First-principles data

compound & system & method & remark & result \\
\hline
*MoOI → *MoO + *I over Mo(110) & - & harmonic transition-state theory on rev-vdW-DF2 & this method missed its lab check on barriers & log10 of the forward rate constant in s⁻¹ (200 °C) 9.0; log10 of the forward rate constant in s⁻¹ (300 °C) 9.6; log10 of the forward rate constant in s⁻¹ (400 °C) 10.1; log10 of the backward rate constant in s⁻¹ (300 °C, per site at unit coverages) 11.7 \\
surface step Rh(CH$_2$CHCHCH$_2$)* + O* → Rh* + CH$_2$CHCHCH$_2$O* on the Rh(111) surface & - & harmonic transition-state theory on rev-vdW-DF2 & this method missed its lab check on barriers; the saddle is only one stage's, and another may be higher; DFT didn't follow the whole path & log10 of the forward rate constant in s⁻¹ (200 °C, per site at unit coverages) -3.3; log10 of the forward rate constant in s⁻¹ (300 °C, per site at unit coverages) -0.6; log10 of the forward rate constant in s⁻¹ (400 °C, per site at unit coverages) 1.3; log10 of the backward rate constant in s⁻¹ (300 °C, per site at unit coverages) 6.6 \\
*CF$_3$C(O)$_2$CHC(O)O → *CF$_3$C(O)$_2$CHCO + *O over Cu(111) & - & harmonic transition-state theory on rev-vdW-DF2 & this method missed its lab check on barriers & log10 of the forward rate constant in s⁻¹ (200 °C) 5.7; log10 of the forward rate constant in s⁻¹ (300 °C) 7.1; log10 of the forward rate constant in s⁻¹ (400 °C) 8.1; log10 of the backward rate constant in s⁻¹ (300 °C, per site at unit coverages) 9.1 \\
surface dissociation step CH$_3$N(CH$_3$)CH$_2$C(CH$_3$)O* + * → CH$_3$CCH$_2$N(CH$_3$)CH$_3$* + O* on Al/Ni-terminated NiAl(110) & - & harmonic transition-state theory on rev-vdW-DF2 & this method missed its lab check on barriers & log10 of the forward rate constant in s⁻¹ (200 °C) 7.6; log10 of the forward rate constant in s⁻¹ (300 °C) 8.6; log10 of the forward rate constant in s⁻¹ (400 °C) 9.4; log10 of the backward rate constant in s⁻¹ (300 °C, per site at unit coverages) 6.4; log10 of the reaction probability per collision from the gas (300 °C) 0.0 \\
the reaction Ru(chd)(CO)3* → Ru(cyclo[CH2CHCHCHCHCH])(CO)3* + H* on Ru(0001) precovered with 10.1 H per nm² & 1.59 nm² cell, chd: 1,3-cyclohexadiene & harmonic transition-state theory on rev-vdW-DF2 & this method missed its lab check on clean surfaces' barriers; the search may have missed a lower arrangement of the layer; may be too fast, as any rise to the separated fragments isn't counted & log10 of the forward rate constant in s⁻¹ (200 °C) 6.6; log10 of the forward rate constant in s⁻¹ (300 °C) 7.9; log10 of the forward rate constant in s⁻¹ (400 °C) 8.9; log10 of the reaction probability per collision from the gas (300 °C, if the layer doesn't block it) 0.0 \\
elementary step *Al(N(CH$_3$)$_2$)F$_2$ → *Al(N(CH$_3$)$_2$)F + *F on RhAl(110) (Al/Rh-terminated) & - & harmonic transition-state theory on r²SCAN+rVV10//rev-vdW-DF2 & the same calculation in rev-vdW-DF2 missed its lab check on barriers & log10 of the forward rate constant in s⁻¹ (200 °C) 4.3; log10 of the forward rate constant in s⁻¹ (300 °C) 5.9; log10 of the forward rate constant in s⁻¹ (400 °C) 7.0; log10 of the backward rate constant in s⁻¹ (300 °C, per site at unit coverages) 11.1; log10 of the reaction probability per collision from the gas (300 °C) 0.0 \\
reaction Ir(C2H4)2(Cp)* + O* → Ir(cyclo[CCHCHCHCH])(C2H4)2* + OH* on Ir(111) & - & harmonic transition-state theory on optB88-vdW//rev-vdW-DF2 & the same calculation in rev-vdW-DF2 missed its lab check on barriers; a lower path, on which other bonds change too, may exist & log10 of the forward rate constant in s⁻¹ (200 °C, per site at unit coverages) 6.5; log10 of the forward rate constant in s⁻¹ (300 °C, per site at unit coverages) 7.6; log10 of the forward rate constant in s⁻¹ (400 °C, per site at unit coverages) 8.4; log10 of the backward rate constant in s⁻¹ (300 °C, per site at unit coverages) -11.7 \\
surface decomposition of SiBrI$_3$* to SiI$_3$* + Br* on the Si termination of Mo$_3$Si(110) & - & harmonic transition-state theory on RPBE//rev-vdW-DF2 & it probably has a faster way to split; no saddle was found on the path & log10 of the forward rate constant in s⁻¹ (200 °C) 11.0; log10 of the forward rate constant in s⁻¹ (300 °C) 11.5; log10 of the forward rate constant in s⁻¹ (400 °C) 11.9; log10 of the backward rate constant in s⁻¹ (300 °C, per site at unit coverages) 7.0; log10 of the reaction probability per collision from the gas (300 °C) 0.0 \\
surface reaction MoF$_6$_ads + Si_ads → MoF$_5$_ads + SiF_ads on Si-terminated Mo$_5$Si$_3$(110) & - & harmonic transition-state theory on RPBE//rev-vdW-DF2 & the saddle is only one stage's, and another may be higher; DFT didn't follow the whole path & log10 of the forward rate constant in s⁻¹ (200 °C, per site at unit coverages) 5.2; log10 of the forward rate constant in s⁻¹ (300 °C, per site at unit coverages) 6.6; log10 of the forward rate constant in s⁻¹ (400 °C, per site at unit coverages) 7.6; log10 of the backward rate constant in s⁻¹ (300 °C, per site at unit coverages) -3.4 \\
reaction Ni(CH2CHCH2)* + H* → Ni* + CH3CHCH2* on Ni-terminated δ-Ni2Si(100) (axes b < a < c) & - & harmonic transition-state theory on rev-vdW-DF2 & this method missed its lab check on barriers; the saddle is only one stage's, and another may be higher; DFT didn't follow the whole path & log10 of the forward rate constant in s⁻¹ (200 °C, per site at unit coverages) 8.2; log10 of the forward rate constant in s⁻¹ (300 °C, per site at unit coverages) 9.0; log10 of the forward rate constant in s⁻¹ (400 °C, per site at unit coverages) 9.6; log10 of the backward rate constant in s⁻¹ (300 °C, per site at unit coverages) 7.9 \\
CH$_3$OH(a) → CH$_2$OH(a) + H(a) step on the C49-TiSi$_2$(021) slab terminated by Si (bulk cell with a < c < b) & - & harmonic transition-state theory on rev-vdW-DF2 & this method missed its lab check on barriers & log10 of the forward rate constant in s⁻¹ (200 °C) -0.1; log10 of the forward rate constant in s⁻¹ (300 °C) 1.9; log10 of the forward rate constant in s⁻¹ (400 °C) 3.3; log10 of the backward rate constant in s⁻¹ (300 °C, per site at unit coverages) -2.8; log10 of the reaction probability per collision from the gas (300 °C) -10.0 \\
the reaction Al(CH3O)Cl2* → Al(CH3O)Cl* + Cl* on Al-terminated Al3Ta(110) & - & harmonic transition-state theory on r²SCAN+rVV10//rev-vdW-DF2 & the same calculation in rev-vdW-DF2 missed its lab check on barriers & log10 of the forward rate constant in s⁻¹ (200 °C) 6.1; log10 of the forward rate constant in s⁻¹ (300 °C) 7.3; log10 of the forward rate constant in s⁻¹ (400 °C) 8.2; log10 of the backward rate constant in s⁻¹ (300 °C, per site at unit coverages) 12.6; log10 of the reaction probability per collision from the gas (300 °C) 0.0 \\
reaction AlH3(N(CH3)3)* → AlH2(N(CH3)3)* + H* on Al-terminated θ-CuAl2(001) precovered with 1.1 dmap per nm² & 1.83 nm² cell, dmap: 1-dimethylamino-2-propoxide & harmonic transition-state theory on rev-vdW-DF2 & this method missed its lab check on clean surfaces' barriers; the surface itself rearranges; may be too fast, as any rise to the separated fragments isn't counted & log10 of the forward rate constant in s⁻¹ (200 °C) 8.2; log10 of the forward rate constant in s⁻¹ (300 °C) 9.1; log10 of the forward rate constant in s⁻¹ (400 °C) 9.8; log10 of the reaction probability per collision from the gas (300 °C, if the layer doesn't block it) 0.0 \\
the reaction RuCl(CO)3* → RuCl(CO)2* + CO* on Ru/Si-terminated CsCl-type RuSi(110) & - & harmonic transition-state theory on rev-vdW-DF2 & this method missed its lab check on barriers; the saddle has no imaginary mode on a rigid slab & log10 of the forward rate constant in s⁻¹ (200 °C) 10.6; log10 of the forward rate constant in s⁻¹ (300 °C) 11.0; log10 of the forward rate constant in s⁻¹ (400 °C) 11.3; log10 of the backward rate constant in s⁻¹ (300 °C, per site at unit coverages) 6.7 \\
the reaction O2* → 2 O* on Co/Si-terminated CoSi2(110) & - & harmonic transition-state theory on optB88-vdW//rev-vdW-DF2 & the same calculation in rev-vdW-DF2 missed its lab check on barriers; it probably has a faster way to split & log10 of the forward rate constant in s⁻¹ (200 °C) 13.0; log10 of the forward rate constant in s⁻¹ (300 °C) 13.1; log10 of the forward rate constant in s⁻¹ (400 °C) 13.1; log10 of the backward rate constant in s⁻¹ (300 °C, per site at unit coverages) -25.4; log10 of the reaction probability per collision from the gas (300 °C) 0.0 \\
reaction between surface-bound Ta(NH)I$_4$ and one hydrogen adatom to give Ta(NH)I$_3$ and HI, both adsorbed, on the N-terminated (10$\bar{1}$1) face of epsilon-phase TaN & - & harmonic transition-state theory on optB88-vdW//rev-vdW-DF2 & the same calculation in rev-vdW-DF2 missed its lab check on barriers; a much lower path may exist; a reactant or product has no intact minimum & log10 of the forward rate constant in s⁻¹ (200 °C, per site at unit coverages) -16.8; log10 of the forward rate constant in s⁻¹ (300 °C, per site at unit coverages) -11.5; log10 of the forward rate constant in s⁻¹ (400 °C, per site at unit coverages) -7.7 \\
the reaction CoCl2* + H* → CoCl* + HCl* on Al/Co-terminated CoAl(110) & - & harmonic transition-state theory on rev-vdW-DF2 & this method missed its lab check on barriers; the program warned about an electronic state & log10 of the forward rate constant in s⁻¹ (200 °C, per site at unit coverages) -8.9; log10 of the forward rate constant in s⁻¹ (300 °C, per site at unit coverages) -4.8; log10 of the forward rate constant in s⁻¹ (400 °C, per site at unit coverages) -2.0; log10 of the backward rate constant in s⁻¹ (300 °C, per site at unit coverages) 6.4 \\
the reaction Mo(NH)Cl3* → Mo(NH)Cl2* + Cl* on Mo/N-terminated β-Mo2N(001) & - & harmonic transition-state theory on RPBE//rev-vdW-DF2 & the program warned about an electronic state & log10 of the forward rate constant in s⁻¹ (200 °C) 8.2; log10 of the forward rate constant in s⁻¹ (300 °C) 9.1; log10 of the forward rate constant in s⁻¹ (400 °C) 9.7; log10 of the backward rate constant in s⁻¹ (300 °C, per site at unit coverages) 9.7 \\
reaction Ta((CH3)3CN)(N(CH3)2)3* → Ta((CH3)3CN)(CH3NCH2)(N(CH3)2)2* + H* on Si-terminated TaSi2(10-12) & - & harmonic transition-state theory on optB88-vdW//rev-vdW-DF2 & the same calculation in rev-vdW-DF2 missed its lab check on barriers & log10 of the forward rate constant in s⁻¹ (200 °C) 0.1; log10 of the forward rate constant in s⁻¹ (300 °C) 2.3; log10 of the forward rate constant in s⁻¹ (400 °C) 3.8; log10 of the backward rate constant in s⁻¹ (300 °C, per site at unit coverages) 0.2; log10 of the reaction probability per collision from the gas (300 °C) -0.2 \\
scission of CH$_3$C* into CH$_2$C* and H* on the (011) face of PtSi terminated by Si (axes b < a < c) & - & harmonic transition-state theory on r²SCAN+rVV10//rev-vdW-DF2 & the same calculation in rev-vdW-DF2 missed its lab check on barriers; the surface itself rearranges & log10 of the forward rate constant in s⁻¹ (200 °C) 4.0; log10 of the forward rate constant in s⁻¹ (300 °C) 5.5; log10 of the forward rate constant in s⁻¹ (400 °C) 6.6; log10 of the backward rate constant in s⁻¹ (300 °C, per site at unit coverages) 3.4 \\
reaction Al(C2H5)2(acac)* → Al(C2H5)(acac)* + C2H5* on Al/Sc-terminated Al3Sc(111) & acac: acetylacetonate & harmonic transition-state theory on optB88-vdW//rev-vdW-DF2 & the same calculation in rev-vdW-DF2 missed its lab check on barriers & log10 of the forward rate constant in s⁻¹ (200 °C) 1.7; log10 of the forward rate constant in s⁻¹ (300 °C) 3.7; log10 of the forward rate constant in s⁻¹ (400 °C) 5.1; log10 of the backward rate constant in s⁻¹ (300 °C, per site at unit coverages) 2.1; log10 of the reaction probability per collision from the gas (300 °C) -2.8 \\
elementary step SiH$_4$* → SiH$_3$* + H* on the Si-terminated (011) surface of MnP-type RhSi (axes b < a < c) & - & harmonic transition-state theory on optB88-vdW//rev-vdW-DF2 & the same calculation in rev-vdW-DF2 missed its lab check on barriers & log10 of the forward rate constant in s⁻¹ (200 °C) 12.5; log10 of the forward rate constant in s⁻¹ (300 °C) 12.6; log10 of the forward rate constant in s⁻¹ (400 °C) 12.7; log10 of the backward rate constant in s⁻¹ (300 °C, per site at unit coverages) 4.9; log10 of the reaction probability per collision from the gas (300 °C) -0.1 \\